Calculated properties

At the RPBE level, a (010) slab of scandium zirconium nitride (Sc4ZrN5) (Immm) shows a RPBE molecular adsorption energy of NH3 of -0.39 eV.
According to RPBE, a (10-14) slab of hafnium niobium carbide (HfNbC2) (R-3m) has a RPBE molecular adsorption energy of NH3 of -0.56 eV.
At the RPBE level, a Hf3CN2(010) slab (Immm) shows a RPBE molecular adsorption energy of NH3 of -0.51 eV.
At the RPBE level, a (10-10) slab of yttrium indium selenide (Y2InSe) (P63/mmc) shows a RPBE molecular adsorption energy of NH3 of -0.73 eV.
At the RPBE level, a (001) slab of Ba4Zn3Al intermetallic (Pmm2) shows a RPBE molecular adsorption energy of NH3 of -0.40 eV.
According to RPBE, a hexagonal niobium disilicide(11-21) slab has a RPBE molecular adsorption energy of NH3 of -0.98 eV.
At the RPBE level, a Sc3SiTe2(131) slab (C2/m) shows a RPBE molecular adsorption energy of NH3 of -0.76 eV.